When intermetallic HfMn3Li8 [P3m1, no. 156] (same cell size and shape as HfMn3Zn8) is calculated with r2SCAN, the DOS within ~0.4 eV of E_F is 0.628 states/eV per atom, the spin polarisation of the electronic states near the Fermi level is -35.66 % and the maximum local spin moment is 4.213 μB.

We ran HSEsol on V2Ni12Si7 (vanadium nickel silicide) [P-3, no. 147] and found that its DOS within ~0.4 eV of E_F is 0.253 states/eV per atom, its spin polarisation of the electronic states near the Fermi level is -37.57 % and its maximum local spin moment is 2.363 μB.

We ran r2SCAN on Ba2GaTe4 (barium gallium telluride) [P2_1/m, no. 11] and found that its DOS within ~0.4 eV of E_F is 0.081 states/eV per atom.

We ran SCAN on WMo2CrC4 (tungsten molybdenum chromium carbide) [Amm2, no. 38] and found that its DOS within ~0.4 eV of E_F is 0.246 states/eV per atom.

When Sn2As2Te5 [P3m1] (P3m1 order with 21% unlike pairs) is calculated with LDA, the DOS within ~0.4 eV of E_F is 0.197 states/eV per atom.

When ZrIr2Si3 (zirconium iridium silicide) [I4/mmm, no. 139] is calculated with M11-L, the DOS within ~0.4 eV of E_F is 0.416 states/eV per atom.

When L10 MnGa [P4/mmm, no. 123] is calculated with r²SCAN+rVV10 (remark: not the ground state; doubtful: it relaxed to a cell whose proportions differ from the given one's by over 8%), the DOS within ~0.4 eV of E_F is 0.603 states/eV per atom, the maximum local spin moment is 3.781 μB and the μ_orb of the most magnetic element is 0.011 μB.

We ran mBEEF on PdCrSe4 (palladium chromium selenide) [P2/m, no. 10] (magnetic ordering: ferromagnetic) and found that its DOS within ~0.4 eV of E_F is 0.374 states/eV per atom, its spin polarisation of the electronic states near the Fermi level is 23.05 % and its maximum local spin moment is 3.001 μB.

When Sc7BiO4Se8 [I4mm] (on the lattice of Sc7BiO4S8) is calculated with HLE17 (remark: doubtful: the average over energy may be far from the value at the Fermi level itself, and can even change the other way), the DOS within ~0.4 eV of E_F is 0.228 states/eV per atom.

We ran HSE06 on NbSn2PtTe8 [P3m1] and found that its DOS within ~0.4 eV of E_F is 0.408 states/eV per atom.

When intermetallic Rh2CuNiAl2 [Cmcm, no. 63] is calculated with PBEsol, the DOS within ~0.4 eV of E_F is 0.552 states/eV per atom and the ΔE relative to the Fmm2 configuration is -14.76 meV/atom.

We ran TASK on PuIn2 [Cmmm] (+2.25% biaxial strain in the (100) plane, other dimensions held) (remark: not the ground state) and found that its DOS within ~0.4 eV of E_F is 1.446 states/eV per atom and its maximum local spin moment is 5.628 μB.

When Ba4BiO6 [R-3c] (-2.4% biaxial strain in the (10-10) plane) is calculated with PBEsol, the DOS within ~0.4 eV of E_F is 0.235 states/eV per atom, the energy relative to the unstrained structure is 9.882 meV/atom and the avg. in-plane stress (+ = tension) is -3.690 GPa.

When PbO2 (lead oxide) [Pnma, no. 62] (biaxially strained by +0.75% in the (010) plane) is calculated with r2SCAN (remark: doubtful: the average over energy may be far from the value at the Fermi level itself, and can even change the other way), the DOS within ~0.4 eV of E_F is 0.565 states/eV per atom.

We ran r2SCAN on VPd5Te [P4/mmm] (-0.75% uniaxial strain along [001]) and found that its DOS within ~0.4 eV of E_F is 0.719 states/eV per atom and its maximum local spin moment is 1.898 μB.

When intermetallic V6Cr2Mo3In [Immm, no. 71] (pressure: 3 GPa) is calculated with SCAN+rVV10, the DOS within ~0.4 eV of E_F is 0.753 states/eV per atom.

We ran PBEsol on Fr9Bi2Sb (francium bismuth antimonide) [Immm, no. 71] (biaxially strained by -2.25% in the (010) plane) and found that its DOS within ~0.4 eV of E_F is 0.538 states/eV per atom, its energy relative to the unstrained structure is 1.023 meV/atom and its avg. in-plane stress (+ = tension) is -0.142 GPa.

We ran OFR2 on InSb4Te7 [P-3m1] and found that its DOS within ~0.4 eV of E_F is 0.248 states/eV per atom.

We ran vdW-DF-C09 on intermetallic Sr2PtAuAl12 [I4/mmm, no. 139] and found that its DOS within ~0.4 eV of E_F is 0.251 states/eV per atom.

When intermetallic TiRu4Al3 [Cmcm, no. 63] is calculated with PBEsol (remark: doubtful: it relaxed to a cell whose proportions differ from the given one's by over 8%), the DOS within ~0.4 eV of E_F is 0.684 states/eV per atom and the ΔE relative to the I4/mmm configuration is 2.785 meV/atom.

When intermetallic V11Co [Immm, no. 71] (under uniaxial strain of +2.4% in the [001] direction, other dimensions fixed) is calculated with PBEsol, the DOS within ~0.4 eV of E_F is 1.311 states/eV per atom, the energy relative to the unstrained structure is 6.073 meV/atom and the σ (uniaxial, tension positive) is 5.970 GPa.

When intermetallic Ti4Co2LiIn4 [P2/m, no. 10] is calculated with r2SCAN, the DOS within ~0.4 eV of E_F is 0.639 states/eV per atom.

We ran HSE06 on intermetallic CoIn2 [Fddd, no. 70] (pressure: 7.5 GPa) and found that its DOS within ~0.4 eV of E_F is 0.444 states/eV per atom.

We ran PBEsol on intermetallic Au6Sn5 [C2/c, no. 15] (biaxially strained by +1.5% in the (001) plane) (remark: doubtful: the k-mesh, or the interpolation on it, may be too coarse) and found that its DOS within ~0.4 eV of E_F is 0.383 states/eV per atom.

We ran LDA on intermetallic Nb6Mo5Ni [Immm, no. 71] and found that its DOS within ~0.4 eV of E_F is 0.748 states/eV per atom.

We ran SCAN on intermetallic Pd2AuTl [Pm-3m, no. 221] and found that its DOS within ~0.4 eV of E_F is 0.423 states/eV per atom.

When Pb3Cu2Zn2P4 [P-3m1] is calculated with BLYP, the DOS within ~0.4 eV of E_F is 0.207 states/eV per atom.

We ran PBEsol on BaSrCo4P8 (barium strontium cobalt phosphide) [P4/mmm, no. 123] ((001) plane strained biaxially by +3%, remaining dimensions unchanged) and found that its DOS within ~0.4 eV of E_F is 0.583 states/eV per atom and its avg. in-plane stress (+ = tension) is 7.160 GPa.

We ran r2SCAN on PbAg2IrF8 (lead silver iridium fluoride) [P2/m, no. 10] and found that its DOS within ~0.4 eV of E_F is 0.408 states/eV per atom, its spin polarisation of the electronic states near the Fermi level is -46.95 % and its maximum local spin moment is 0.558 μB.

When TiMo2TaSe8 (titanium molybdenum tantalum selenide) [P-6m2, no. 187] (same cell size and shape as TiMo2TaS8) is calculated with HSE06, the DOS within ~0.4 eV of E_F is 0.200 states/eV per atom.

When PtTiNb2S8 [P3m1] (at 3 GPa) is calculated with SG4, the DOS within ~0.4 eV of E_F is 0.381 states/eV per atom.

When intermetallic Ti2Al3Co3 [R-3m, no. 166] is calculated with LDA (remark: doubtful: the average over energy may be far from the value at the Fermi level itself, and can even change the other way), the DOS within ~0.4 eV of E_F is 0.773 states/eV per atom.